Calculated properties

| compound | space group | method | result |
|---|---|---|---|
| α-bismuth orthoniobate | - | r²SCAN | gap slope with pressure -2.8 meV/GPa; theoretical gap slope with log volume 0.25 eV; theoretical least direct gap slope with log volume -0.06 eV; hydrostatic bulk modulus 88.6 GPa |
| wurtz-stannite Cu$_{2}$MgSiSe$_{4}$ | - | r²SCAN | gap slope with pressure 72.1 meV/GPa; theoretical gap slope with log volume -4.70 eV; theoretical least direct gap slope with log volume -4.70 eV; hydrostatic bulk modulus 65.3 GPa |
| MgIn$_{2}$F$_{8}$ | C2/m | r²SCAN | gap slope with pressure 7.7 meV/GPa; theoretical gap slope with log volume -0.53 eV; hydrostatic bulk modulus 69.6 GPa |
| Ag$_{2}$ZnPdF$_{6}$ | P2$_{1}$/c | r²SCAN | gap slope with pressure -28.9 meV/GPa; theoretical gap slope with log volume 1.80 eV; hydrostatic bulk modulus 62.3 GPa |
| SrCuF$_{4}$ | I4/mcm | r²SCAN | gap slope with pressure 1.1 meV/GPa; theoretical gap slope with log volume -0.08 eV; theoretical least direct gap slope with log volume -0.26 eV; log moment slope with log volume 0.05; hydrostatic bulk modulus 73.7 GPa |
| KFeCl3 | Pnma | r2SCAN+U | gap slope with pressure -40.0 meV/GPa; theoretical gap slope with log volume 1.01 eV; theoretical least direct gap slope with log volume 0.70 eV; log moment slope with log volume 0.00; hydrostatic bulk modulus 25.2 GPa |
| AgAlSiSe$_{4}$ | I$\bar{4}$ | r2SCAN+rVV10 | gap slope with pressure 92.2 meV/GPa; theoretical gap slope with log volume -3.81 eV; hydrostatic bulk modulus 41.3 GPa |
| Sr(PF6)F | P-1 | r²SCAN | gap slope with pressure 62.1 meV/GPa; theoretical gap slope with log volume -1.93 eV; theoretical least direct gap slope with log volume -1.96 eV; hydrostatic bulk modulus 31.1 GPa |